[SevenNet-l3i5 (machine-learned potential)] Ti2Fe4SnC (space group No. 123), at 5 GPa (remark: doubtful: it relaxed to a cell whose proportions differ from the given one's by over 8%): lowest zone-centre optic mode frequency (negative when imaginary) = -308.1 1/cm
[PBE] marcasite-type RuAs2 (space group Pnnm), +1.5% uniaxial strain along [010]: lowest zone-centre optic mode frequency (negative when imaginary) = 124.9 1/cm
[MACE-MPA-0 (machine-learned potential)] ordered Ba0.5Sr0.5RuO3 (space group No. 38): lowest zone-centre optic mode frequency (negative when imaginary) = 79.98 1/cm
[MACE-MPA-0 (machine-learned potential)] BaAl2RuO6 (space group No. 155): lowest zone-centre optic mode frequency (negative when imaginary) = -268.4 1/cm